Calculated properties

## ytterbium copper antimonide YbCuSb₂ (#129)
DFT-r2SCAN results
real part of the dielectric constant at a wavelength of 633 nm: -4.8
imaginary part of the dielectric constant at a wavelength of 633 nm: 6.6

## intermetallic SrCu₂ (#141)
DFT-r2SCAN results
avg. Bader charge (Sr): 1.34 e
avg. Bader charge (Cu): -0.67 e

## Sr₄N₂ICl (#166)
r²SCAN+rVV10 results
I quadrupolar coupling constant C_Q (absolute value): 328 MHz
highest-frequency I NQR line: 98.3 MHz
electric field gradient V_zz at Cl: 1.01 ×10²¹ V/m²
EFG asymmetry (Cl): 0.00
Cl quadrupolar coupling constant C_Q (absolute value): 1.99 MHz
highest-frequency Cl NQR line: 0.997 MHz

## intermetallic Co₂Pt (#63)
DFT-HSE06 results
computed bandgap: 0.00 eV